3-atom Pd cluster on Ru(0001), with a full layer of H in fcc hollows, minimum-energy geometry found, adsorbate–surface reaction allowed by RPBE (remark: the same calculation in r2SCAN+rVV10 missed its lab check; it reacts with the surface, and a lower structure may well be missing) → cluster binding energy per atom vs. separated adatoms on the surface (positive = bound) 0.42 eV, mean adsorption energy per atom relative to free atoms (positive = exothermic) 2.78 eV
W_2 adsorbed on Cl-covered α-cristobalite SiO2(101) (4.9 Cl/nm²), lowest-energy structure found, unreacted with the surface by rev-vdW-DF2 (remark: the same calculation in r2SCAN+rVV10 missed its lab check; rests on an intact structure that is metastable against reacting with the surface) → cluster binding energy per atom vs. separated adatoms on the surface (positive = bound) 2.59 eV, E_detach (one atom to an isolated adatom) 5.18 eV, energy per atom above the bulk-metal reference 5.83 eV, mean adsorption energy per atom relative to free atoms (positive = exothermic) 2.90 eV
Co_6 cluster on TiN(111) with F at 100% of the next-layer N sites, lowest-energy structure found, unreacted with the surface by RPBE (remark: the same calculation in r2SCAN+rVV10 missed its lab check; a larger cell may hold a lower, longer shape; rests on an intact structure that is metastable against reacting with the surface; an idealized termination) → cluster binding energy per atom vs. separated adatoms on the surface (positive = bound) 1.65 eV, E_detach (one atom to an isolated adatom) 3.07 eV, energy per atom above the bulk-metal reference 1.95 eV, mean adsorption energy per atom relative to free atoms (positive = exothermic) 2.40 eV, reaction energy for dissociation into adsorbed fragments of 4 and 2 atoms 4.52 eV, reaction energy for dissociation into adsorbed fragments of 3 and 3 atoms 5.02 eV
Cu_2/α-Al2O3(0001) (clean surface), lowest-energy structure found, unreacted with the surface by PBEsol (remark: the same calculation in r2SCAN+rVV10 missed its lab check; the flat form isn't level) → cluster binding energy per atom vs. separated adatoms on the surface (positive = bound) 1.13 eV, E_detach (one atom to an isolated adatom) 2.26 eV, energy per atom above the bulk-metal reference 1.75 eV, mean adsorption energy per atom relative to free atoms (positive = exothermic) 2.33 eV
W 2-atom cluster on dimerized Si(100)-(2×1) carrying a single H on every dimer atom, minimum-energy geometry found, adsorbate–surface reaction allowed by HSE06+D3(BJ)//r2SCAN+rVV10 (remark: the same calculation in r2SCAN+rVV10 missed its lab check; an atom lies within the surface; includes the cost of raising sunken adatoms to the surface; it reacts with the surface, and a lower structure may well be missing) → cluster binding energy per atom vs. separated adatoms on the surface (positive = bound) 1.23 eV
Pt_5 on single-layer MoS2, lowest-energy structure found, unreacted with the surface by r2SCAN+rVV10 (remark: this method missed its lab check) → cluster binding energy per atom vs. separated adatoms on the surface (positive = bound) 0.97 eV, E_detach (one atom to an isolated adatom) 1.16 eV, energy per atom above the bulk-metal reference 2.04 eV, mean adsorption energy per atom relative to free atoms (positive = exothermic) 4.07 eV, reaction energy for dissociation into adsorbed fragments of 3 and 2 atoms 2.86 eV